Formula, Symmetry, System, Method, Remark, Result
Cd2Si2P3As, C2, -, r²SCAN, -, V/N 21.9 Å3/atom
IrPtRuV, Pmmm, constrained to the VFeIrPt lattice, PBEsol+DMFT, -, long-time d-shell moment in the paramagnet (maximum over sites) 0.167 Bohr magnetons; maximum equal-time d-shell moment 1.822 Bohr magnetons; quasiparticle mass renormalization 1.150
MoNiRu₂, P-6m2, under 4.5 GPa, r²SCAN, -, "N(E) within ~0.2 eV of E_F 1.238 states/eV per atom; average Fermi velocity 3.275 10⁵ m/s; Drude plasma energy ħω_p averaged over directions 6.134 eV; basal-plane Drude plasma energy ħω_p 6.432 eV; intraband plasma frequency ω_p (E ∥ c) 5.489 eV; bulk resistivity × MFP, directional mean 5.718 10⁻¹⁶ Ω m²"
YHgNS, R-3m, -, HSE06+D3(BJ), -, calculated direct band gap 0.777 eV; hole effective mass (harmonic mean over directions) 0.360 m₀
Ir₂Na, Fd-3m, -, r²SCAN+SOC, -, V/N 16.9 Å3/atom
ordered Mg₀.₅Cd₀.₂₅Zn₀.₂₅Te, I-4, -, r²SCAN, without LO-TO splitting, top zone-centre optical mode 262 cm-1
Al₃AsP₂, I-4m2, -, LDA, without LO-TO splitting, top zone-centre optical mode 445 cm-1
GePtY, P6₃mc, -, r²SCAN, doubtful, N(E) within ~0.2 eV of E_F 0.569 states/eV per atom